Simulation summary

Task: estimate the PET-OMat-S (machine-learned potential) result for RbScGeCl6 (P312, No. 149).
Answer: E_form -1.87 eV per atom

Q: What does HSE06 hybrid DFT give for LuNi4Sn (Cmmm)?
A: The E_form is -0.34 eV per atom.

Q: What does MS-PBEl give for Ti3IrGa5 (P-62m, No. 189)?
A: The E_form is -0.54 eV per atom.

Task: estimate the r2SCAN+D3(BJ)-ATM result for SrLiO2 (P4/mmm).
Answer: E_form -2.06 eV per atom

In the lab, ZrN (Fm-3m) shows a formation enthalpy of -365.3 kJ/mol, or -1.8928 eV/atom (298.15 K).
Task: estimate the RPA@r2SCAN result for zirconium(III) nitride (P63/mmc, No. 194).
Answer: E_form -1.80 eV per atom

Task: estimate the HSE06 hybrid DFT result for Sn2GePb5 (Cmm2, No. 35).
Answer: E_form 0.21 eV per atom

Task: estimate the DFT-LDA result for Ca6ZrSe8 (Fm-3m) (remark: doubtful: it includes the strain energy of another functional's geometry).
Answer: E_form -1.93 eV per atom

Q: What does MS1 give for HfAuCuIn (F-43m, No. 216)?
A: The E_form is -0.37 eV per atom.

Q: What does r2SCAN meta-GGA give for Ba2TiTaO6 (Fm-3m, No. 225)?
A: The E_form is -3.33 eV per atom.

Q: What does r2SCAN+SOC give for Li2Ge4Sb5As (Cm, No. 8)?
A: The E_form is -0.07 eV per atom.

Q: What does DFT (PBEsol) give for In2CuGa3O6 (C2/m, No. 12)?
A: The E_form is -1.39 eV per atom.

Q: What does r2SCAN meta-GGA give for V3Si2Ge4 (C2, No. 5)?
A: The E_form is -0.21 eV per atom.

Task: estimate the WC result for NaCa2PO (P4/mmm).
Answer: E_form -1.75 eV per atom

Q: What does DFT-LDA give for ZrAgGe2 (P4/nmm, No. 129)?
A: The E_form is -0.49 eV per atom.

Q: What does DFT (PBEsol) give for GaBNP (Pmc21, No. 26)?
A: The E_form is -0.38 eV per atom.

Q: What does HSE06 hybrid DFT give for Ag2PS4 (I-42m, No. 121) (remark: doubtful: it includes the strain energy of another functional's geometry)?
A: The E_form is -0.15 eV per atom.